Q: What does HISS give for Pb2SeSrTe2 (#12)?
A: The mean atomic volume is 33.5 Å³/atom.

Q: What does r²SCAN give for an aluminum substitutional on zinc (next to 2 Ni and 7 Zn) in NiZn6 (#63) (1 of 24 replaced)?
A: The density of states within about 0.4 eV of the Fermi energy is 0.249 states/eV per atom.